Compound  Symmetry  Functional  Remark  Energy relative to the WC-type phase [meV per atom]
TiN  F-43m  RPA@PBEsol  doubtful: it includes the strain energy of another functional's geometry  32.84